DFT results

beta-gallium oxide (space group #12), complex of a Zn atom occupying a Ga lattice site and a Fe atom occupying a Ga lattice site, charge +2, spin 3, on the Ga site with 4 O at a mean 1.84 Å and the Ga site with 6 O at a mean 2.00 Å, about C1 symmetry, nucleus: Ga with 4 O at 1.82 to 1.87 Å, 6.59 Å from the atom with the most spin
functional: HSE06 hybrid DFT
remark: the ground state is unsure
quadrupole coupling eQVzz/h of ⁶⁹Ga: -24.2 MHz
field-gradient asymmetry η: 0.32
net spin on the atom (in its Voronoi cell): -0.006 electrons
net s spin on the atom (in its PAW sphere): -0.004 electrons
net p spin on the atom (in its PAW sphere): -0.006 electrons
net d spin on the atom (in its PAW sphere): 0.003 electrons